First-principles data

Al6As5P (P31m) by DFT (PBE) → D_calc 3.410 g/cm³, average nearest-neighbor distance ⟨d_NN⟩ 2.442 Å, unit-cell edge length a 6.954 Å, c 6.597 Å, average distance from P to its 4 nearest neighbors 2.399 Å, average distance from As to its 4 nearest neighbors 2.477 Å